According to HISS+SOC, tetragonal Al1 Ga1 In1 Te4 [I$\bar{4}$] (remark: doubtful: it includes the strain energy of another functional's geometry) has an excess enthalpy over a mechanical mixture of I$\bar{4}$2m In$_{2}$AlTe$_{4}$ and I$\bar{4}$2m Ga$_{2}$AlTe$_{4}$ of -9.287 meV per atom.